Crystal & Space group & Theory & Remark & min. optical phonon freq. at Γ (imag. as negative) [cm⁻¹] \\
\hline
MgRhRuZr & No. 216 & SevenNet-0 (machine-learned potential) & - & 105.1 \\
La$_{3}$Mn$_{2}$N$_{5}$ & No. 71 & GGA-PBEsol & not the ground state & 93.61 \\